Simulation summary

crystal & space group & system & functional & remark & result & measured \\
\hline
LiCa4In3 & R-3m & - & r2SCAN meta-GGA & - & enthalpy of formation -0.48 eV/atom & - \\
monoclinic Tb$_{2}$NiMnO$_{6}$ (terbium nickel manganese oxide) & P2$_{1}$/c, No. 14 & - & r²SCAN+U & - & degree of cancellation of the positive thermal expansivity contribution by negative-γ phonon modes at room temperature (Hubbard-corrected r2SCAN) 0.00 %; r2SCAN+U full-QHA orientation-averaged linear expansion coefficient α$_{L}$(300 K) 7.7 ppm/°C & - \\
orthorhombic FeB$_{2}$ (iron boride) & Pnma, No. 62 & - & DFT (PBEsol) & - & compression modulus 333 GPa & - \\
orthorhombic N$_{2}$SnZn & Pna2$_{1}$, No. 33 & - & phonons at Γ and the response to a field (r²SCAN) & - & static dielectric constant ε$_{s}$ (AMSET input) 12.6; effective POP energy 72 meV & - \\
antiperovskite AlNTi$_{3}$(310) surface & - & - & DFT (PBEsol) & - & E$_{surf}$ 2.36 J m⁻² & - \\
AgAl3As2Te2 & P-4m2 & - & HSE06 with spin-orbit coupling where it matters, at 300 K & - & valence-band DOS effective mass m$_{d}$* from HSE06 1.14 m_0 & - \\
Sb2OSe2 & C2/m & temperature: 300, mass of: O, mass: 79.0 & Boltzmann equation in r²SCAN+rVV10, with O's mass set to 79 & - & directionally averaged κ$_{L}$ at room temperature from the r2SCAN phonon BTE with one element's mass altered 1.72 W/mK; lattice thermal conductivity along the most conductive direction at room temperature (BTE, r2SCAN, atomic mass of one element changed) 3.33 W/mK; smallest principal component of the lattice thermal conductivity tensor at room temperature from the Boltzmann transport equation with r²SCAN and a modified mass for one element 0.79 W/mK; κ$_{lat}$ anisotropy ratio (max/min) at room temperature from the r2SCAN phonon BTE with mass substitution on a single element 4.20; orientationally averaged lattice thermal conductivity κ$_{l}$ at room temperature with monoisotopic elements and mass substitution on one species (Peierls–Boltzmann equation, r2SCAN) 1.73 W/mK; mean fractional linewidth ⟨Γ/ω⟩ at room temperature from the phonon BTE (r2SCAN, one element assigned a different mass) 5.43 % & - \\
antipovite (Cu$_{5}$O$_{10}$P$_{2}$) & - & temperature: 300 & r²SCAN+U & without scattering by spins & r2SCAN+U Boltzmann-transport lattice thermal conductivity κ$_{l}$ along the highest-κ direction at room temperature 1.94 W/mK; average κ$_{L}$ at room temperature without isotope scattering (r2SCAN+U, phonon BTE) 1.47 W/mK; κ$_{L}$ along a at room temperature (BTE, r2SCAN+U) 1.57 W/mK; b-axis lattice thermal conductivity κ$_{l}$ at room temperature from Boltzmann transport theory at the r²SCAN+U level 1.51 W/mK; κ$_{ph}$ ∥ c (300 K, BTE, r2SCAN with Hubbard U) 1.46 W/mK & - \\
orthorhombic Ta-W-Ir compound Ta$_{6}$W$_{5}$Ir & Immm, No. 71 & - & the bands' velocities (r²SCAN, with PBEsol's spin-orbit correction) & - & plasma frequency (r2SCAN, with any SOC correction) 5.20 eV & - \\
hexagonal Bi$_{2}$Ge$_{3}$O$_{9}$ & P6$_{3}$/m, No. 176 & - & r2SCAN meta-GGA & - & a-axis lattice thermal conductivity at room temperature (r2SCAN, phonon BTE) 0.99 W/mK; r2SCAN lattice thermal conductivity κ$_{L}$ in the b direction at room temperature from the phonon Boltzmann equation 0.99 W/mK; κ$_{L}$ along c at room temperature (r2SCAN-BTE) 0.94 W/mK; phonon MFP at 50% of cumulative κ$_{L}$ at room temperature from the Boltzmann transport equation with r2SCAN 12.6 nm; Tr(κ$_{L}$)/3 of the isotopically pure material at room temperature (BTE, r2SCAN functional) 0.97 W/mK; Γ$_{4ph}$/Γ$_{total}$ of heat-carrying phonons at room temperature (r2SCAN, BTE) 23.3 % & - \\
Sc2ZrN3 & C2/m & - & r2SCAN meta-GGA & - & enthalpy of formation -2.14 eV/atom & - \\
rhombohedral Au-Zn-Sn compound Au$_{6}$Zn$_{8}$Sn(11$\bar{2}$3) surface & R$\bar{3}$, No. 148 & - & r2SCAN meta-GGA & - & work function φ 4.37 eV & - \\
orthorhombic ScInTe$_{3}$ (scandium indium telluride) & Cmc2$_{1}$, No. 36 & - & MPB, on r²SCAN with the gap of HSE06 & - & minimum center-to-center spacing of two waveguides at a wavelength of 1550 nm 1130 nm & - \\
monoclinic SnV$_{3}$O$_{9}$ (tin vanadium oxide) & Cc, No. 9 & temperature: 50 & Boltzmann equation in the hybrid HSE06 & without scattering by spins & mean phonon thermal conductivity at 50 K from Boltzmann transport with the HSE06 hybrid functional 7.69 W/mK; LTC in the most thermally resistive direction at 50 K from the phonon Boltzmann equation at the HSE06 level 6.94 W/mK; ratio of largest to smallest principal lattice thermal conductivity at 50 K from the phonon Boltzmann equation at the HSE06 level 1.30 & - \\
spinel MnO$_{4}$Rh$_{2}$ & - & - & r²SCAN+U & - & compression modulus 189 GPa & - \\
tetragonal B$_{2}$CIr$_{2}$Y & I4/mmm, No. 139 & - & r2SCAN meta-GGA & - & rms Fermi velocity 6.50 10⁵ m/s; unscreened plasma frequency along a 5.55 eV; b-axis plasma energy ħω_p 5.55 eV; plasma frequency along the c axis 4.28 eV & - \\
orthorhombic IrSSb & Pca2$_{1}$, No. 29 & - & r²SCAN+rVV10 & - & net magnetization 0.00 μ_B/atom & - \\
A15 SbTa$_{3}$ & - & - & the Boltzmann equation for a metal (on r²SCAN's electron-phonon coupling, with PBEsol's spin-orbit correction) & - & conduction-electron mean free path at room temperature calculated with r2SCAN plus any correction for spin-orbit interaction 5.0 nm; r2SCAN electron-phonon resistivity at room temperature, SOC-corrected where applicable 100.42 μΩ·cm; electrical resistivity of a square nanowire 8 nm wide at room temperature (r2SCAN, with any SOC correction) 135.0 μΩ·cm; τ$_{Drude}$ (300 K, r2SCAN, SOC-corrected where applicable) 14.1 fs; resistivity along the most resistive direction divided by that along the least resistive (r²SCAN, any spin-orbit correction included) 1.00; phonon-limited resistivity at room temperature along the most conductive direction (r2SCAN, with any spin-orbit correction) 100.42 μΩ·cm & - \\
tetragonal GeIn$_{2}$Te & I$\bar{4}$2d, No. 122 & - & r²SCAN+rVV10 & - & compression modulus 45 GPa & - \\
orthorhombic ordered In$_{0.5}$Al$_{0.5}$N & Pmc2$_{1}$, No. 26 & - & DD-r²SCANH with spin-orbit coupling & - & theoretical band-gap energy 3.03 eV & In0.5Al0.5N (alloy, wurtzite, P63mc): optical gap 2.56 eV (film, sputtered on sapphire, degenerate n-type 10^20-10^21 cm-3, Burstein-Moss shifted) \\
tetragonal TbMn$_{4}$Si$_{2}$ (terbium manganese silicide) & P4$_{2}$/mnm, No. 136 & - & r2SCAN meta-GGA & - & shear modulus μ 66 GPa; Young's modulus 156 GPa & - \\
monoclinic GaO$_{6}$Sb$_{3}$(010) surface & Cc, No. 9 & - & r2SCAN meta-GGA & - & ionisation energy 6.60 eV & - \\
orthorhombic Nb-W-Mo compound NbWMo & Fmm2, No. 42 & - & r2SCAN meta-GGA & - & enthalpy of formation -0.06 eV/atom & - \\
tetragonal Ga$_{11}$Se$_{16}$ (gallium selenide) & P$\bar{4}$m2, No. 115 & (210) surface plane & r2SCAN meta-GGA & perhaps lowered by a distortion & E$_{surf}$ 0.21 J m⁻² & - \\
monoclinic Na$_{2}$O$_{3}$Te & P2$_{1}$/c, No. 14 & - & r2SCAN meta-GGA & - & enthalpy of formation -1.63 eV/atom & formation enthalpy -1003 kJ/mol, or -1.733 eV/atom \\
orthorhombic NbFe$_{2}$B$_{4}$ (niobium iron boride) & Immm, No. 71 & - & r2SCAN meta-GGA & - & enthalpy of formation -0.45 eV/atom & - \\
monoclinic C$_{2}$Ho$_{2}$Te & C2/c, No. 15 & - & r2SCAN meta-GGA & without scattering by electrons; metallic, and in good metals electrons carry most of the heat; the lattice part leaves out scattering by electrons, so may be too high & a-axis lattice thermal conductivity at room temperature (r2SCAN, phonon BTE) 2.53 W/mK; r2SCAN lattice thermal conductivity κ$_{L}$ in the b direction at room temperature from the phonon Boltzmann equation 1.85 W/mK; κ$_{L}$ along c at room temperature (r2SCAN-BTE) 2.20 W/mK; Tr(κ$_{L}$)/3 of the isotopically pure material at room temperature (BTE, r2SCAN functional) 2.25 W/mK; κ$_{L}$ along the highest-κ direction at room temperature (r2SCAN, BTE) 2.75 W/mK & - \\
rhombohedral GeI$_{2}$Lu$_{2}$ & R$\bar{3}$m, No. 166 & - & r2SCAN meta-GGA & - & crystal density 7.01 g/cm³; energy relative to competing phases -57 meV atom⁻¹; cohesive energy 4.33 eV/atom & - \\
orthorhombic Ag$_{3}$Mn$_{2}$O$_{4}$S$_{4}$Sr$_{4}$ & Ibam, No. 72 & - & r2SCAN meta-GGA & - & net magnetization 0.00 μ_B/atom & - \\
orthorhombic CaGd$_{2}$O$_{4}$ (calcium gadolinium oxide) & Pnma, No. 62 & - & HSE06, on the structure from r²SCAN, of the electrons alone, at long wavelengths & - & double refraction 0.045; optical index n 1.986 & - \\
monoclinic Ga$_{2}$Ti$_{7}$O$_{6}$ (gallium titanium oxide) & C2/m, No. 12 & - & isotropic Eliashberg theory in r²SCAN & - & T$_{c}$ from the isotropic Eliashberg equations using r2SCAN with any SOC correction applied 0.3 K & - \\
TiOSe & P213 & - & r2SCAN meta-GGA & - & net magnetization 0.00 μ_B/atom & - \\